DFT results

CsGaH2 (space group Cmcm, #63) | r2SCAN meta-GGA | mean atomic volume: 22 Å3/atom
potassium trithiostannate (K2SnS3) (space group P-1, #2) | r2SCAN+rVV10 | ⟨γ⟩_Wulff: 0.26 J/m^2 | Wulff area ratio A_{hkl}/A_total for the dominant form: 19 % | flatness of the Wulff polyhedron: 1.31 | equilibrium crystal shape (ECS) elongation: 1.24 | ECS sphericity: 0.88 | formation energy of a 5 nm nanoparticle: -1.037 eV/atom
KCuPtS3 (space group P-31m, #162) | r2SCAN meta-GGA | mean atomic volume: 21 Å3/atom
KNa2Cu2AgP2 (space group C2/m), neutral Cu vacancy | r2SCAN meta-GGA | change in net spin moment caused by a single vacancy: 0.81 Bohr magnetons
CaF2-type nickel disilicide, slab: large | RPBE (remark: +1.01 eV on another face) | relative adsorption energy Ead(H) − Ead(CO) at the RPBE level: -0.17 eV
Ac2GaAlO6 (space group Fm-3m, #225) | DFT (PBEsol) | enthalpy of formation: -3.1 eV/atom
Os3Se8 (space group R-3, #148) | r2SCAN meta-GGA | mean atomic volume: 20 Å3/atom
Na6SeS5 (space group P31m, #157), (0001) facet | r2SCAN+rVV10 (remark: may be polar) | surface energy σ: 0.5 J/m^2
HgBe4Te5 (space group C2) | r2SCAN meta-GGA | density: 5.86 g/cm³ | formation energy ΔEcp relative to the most competing phases: 29 meV per atom | atomisation energy per atom: 3.08 eV/atom
Mo4CrGe3 (space group I4/mcm) | r2SCAN meta-GGA | density: 9.22 g/cm³ | formation energy ΔEcp relative to the most competing phases: 21 meV per atom | atomisation energy per atom: 4.82 eV/atom | density of states at the Fermi level: 0.50 per eV per atom
Mn9Ge (space group P4/m, #83) | r2SCAN meta-GGA (remark: the magnetic order is undecided) | maximum local moment m_max: 3.68 Bohr magnetons | magnetisation μ0M: 0.29 T | spin polarization ratio at the Fermi energy (absolute value): 1 %
Mn2InSbO6 (space group R3, #146) | r2SCAN+U | shear modulus of elasticity: 71 GPa | Young's modulus (Y): 187 GPa
Be3ScN3 (space group P63/mmc, #194) | r2SCANh | mean atomic volume: 8 Å3/atom
LiTa3O8 (space group P21/c, #14) | r2SCAN meta-GGA | r2SCAN electronic dielectric constant: 4.69
TiV2N3 (space group C2/m), (131) surface | r2SCAN meta-GGA | surface energy σ: 1.4 J/m^2
kesterite Cu2ZnGeS4 (space group I-4) | r2SCANh | enthalpy of formation: -0.6 eV/atom
Lu3TaV7SiO24 (space group P1) | HSE06 hybrid DFT | enthalpy of formation: -2.8 eV/atom
RhPdAuIn2 (space group Pmc21, #26) | r2SCAN+rVV10 | enthalpy of formation: -0.4 eV/atom
germanium monosulfide (GeS) (space group P21/m, #11) | DD-r2SCANH with spin-orbit coupling | DD-r²SCANH direct–fundamental gap difference Eg,dir − Eg: 0.19 eV
Co2NbAl (space group P4/mmm, #123) | r2SCAN meta-GGA | minimum swap energy ΔE_swap over pairs of unlike atoms: 0.04 eV
Cs3BiS3 (space group P213) | r2SCAN meta-GGA | net magnetic moment μ: 0.0 μB/atom
Cs2Cd2O3 (space group P21/c, #14) | SCAN | density: 6.22 g/cm³
Cu2Hg2CdBe3Al2Te10 (space group C2, #5), (130) facet | r2SCAN+rVV10 | surface energy σ: 0.5 J/m^2
VNiPt (space group Imm2, #44), species: O2 | r2SCAN meta-GGA | energy released on O2 uptake: 7.77 eV per molecule | gravimetric O2 uptake in the first step: 2.6 %
Ag2TiS3 (space group P31m, #157), substitutional Cl on the S site (ClS) | r2SCAN+rVV10, against HSE06's band edges | dopant donor level below the CBM: 0.16 eV | deepest defect level measured from the nearest band edge: 0.16 eV
Fr6ScSb3 (space group P21/m, #11) | r2SCAN+rVV10 | incompressibility: 15 GPa
Pd2AgHg (space group Amm2, #38) | r2SCAN meta-GGA | density: 12.91 g/cm³ | formation energy ΔEcp relative to the most competing phases: 37 meV per atom | atomisation energy per atom: 3.03 eV/atom | density of states at the Fermi level: 0.32 per eV per atom
Mg2HgF6 (space group P42/mnm, #136) | r2SCAN meta-GGA | net magnetic moment μ: 0.0 μB/atom
Ca7Cu8MgO16 (space group P-4m2, #115) | HSE06 hybrid DFT | mean atomic volume: 12 Å3/atom
LiMgCuAl (space group Cm, #8) | r2SCAN meta-GGA | density: 3.22 g/cm³ | formation energy ΔEcp relative to the most competing phases: 58 meV per atom | atomisation energy per atom: 2.84 eV/atom | density of states at the Fermi level: 0.28 per eV per atom
ZrGe8Si3Se24 (space group P1, #1) | r2SCAN+rVV10 | mean atomic volume: 27 Å3/atom
Sr3Al10Si2 (space group I4/mmm) | r2SCAN meta-GGA | density: 3.02 g/cm³ | formation energy ΔEcp relative to the most competing phases: 38 meV per atom | atomisation energy per atom: 3.63 eV/atom | density of states at the Fermi level: 0.29 per eV per atom